Simulation summary

At the r2SCAN+U+rVV10 level, a (5 1 0)-oriented Mn2Ti2F15 surface (C2) (remark: may be polar) shows a surface energy σ of 0.46 J m-2. According to DFT (r2SCAN), Sc3GaB4 (P-6m2) has a ρ of 4.11 g/cm^3, a decomposition energy ΔEd (compound minus competing phases) of 73 meV/atom, a cohesion energy of 5.74 eV/atom and an electronic density of states at the Fermi level N(EF) of 0.49 per eV per atom. At the DFT (r2SCAN) level, CsCu2S2 (I4/mmm) shows a ρ of 4.99 g/cm^3, a decomposition energy ΔEd (compound minus competing phases) of -9 meV/atom, a cohesion energy of 3.58 eV/atom and an electronic density of states at the Fermi level N(EF) of 0.61 per eV per atom. According to DFT (r2SCAN), Ag2Pd2O7 (Imma) (remark: the magnetic order is undecided) has a magnetization M of 0.12 Bohr magnetons per atom. At the r2SCAN+rVV10 level, Li3As4O12 (C2/m) shows a mean atomic volume of 9.7 A^3/atom. According to DFT (r2SCAN), the (11-23) surface of Ca2Ta3N6 (P63/mcm) has a surface energy σ of 0.26 J m-2. According to DFT (LDA), La3Al (Pm-3m) (compare: structure) has a LDA equilibrium volume of 28.16 A^3/atom and a formation energy in the local density approximation of -0.199 eV/atom. According to DFT (r2SCAN), Ag4GaTa3O12 (R-3) has a ΔHf of -1.90 eV/atom. According to DFT (r2SCAN), a (1 1 2)-oriented ZrMnAl surface (Cmcm) has a work function φ of 3.60 eV. At the DFT (r2SCAN) level, Cu6Au3BeZn5 (Imm2) shows a mean atomic volume of 13.2 A^3/atom. At the DFT (r2SCAN) level, AlSi4C4N (Pmc21) shows a mean atomic volume of 10.4 A^3/atom. At the DFT (r2SCAN) level, a (01-12)-oriented BaSr4O5 surface (R-3m) (remark: about 0.8 eV more on a face of like energy) shows a depth of the valence band maximum below the vacuum level in semilocal DFT of 2.64 eV and a CBM depth below vacuum (semi-local functional) of -0.48 eV.